Simulation summary

With HSE, we obtain for Ti4MoBi(010) surface (space group #12) (d_slab = 3.4 Å) a calculated Eg of 0.0 eV.

With HSE, we obtain for DyCo2Ge2 (space group #139) a calculated Eg of 0.0 eV.

With HSE, we obtain for WMo2SSe5 (space group #8) a calculated Eg of 1.4 eV.

With LDA, we obtain for CdSiPAs (space group #9) a calculated Eg of 1.0 eV.